Simulation summary

Ti₃Pd₂PtIn₃ (P-62m, No. 189), uniaxial strain ε = +1.2% along [0001] / HISS (remark: doubtful) / strain-induced change in total energy: 0.762 meV/atom / uniaxial normal stress (compression negative): 1.270 GPa
AlB2-type MnB₂, strained +2.25% in shear between [1-100] and [0001] / MACE-MPA-0 (machine-learned potential) / strain-induced change in total energy: 2.165 meV/atom / shear component of the stress tensor: 4.312 GPa